DFT results

A neutral Mn antisite on the Ir site (13-fold site) in orthorhombic Ir6MnTi5 (space group Immm) (24-atom cell) was studied in hybrid DFT (HSE06), where its DOS within ~0.4 eV of E_F equals 0.342 states/eV per atom, its spin polarization near the Fermi level equals -0.72 %, its net spin magnetic moment per cell equals 6.298 μ_B and its largest local spin magnetic moment μ_spin equals 4.031 μ_B.
cubic Nb4SbSe8(001) surface (space group F-43m) (10.6 Å film) was studied in vdW-DF2, where its WF equals 5.06 eV.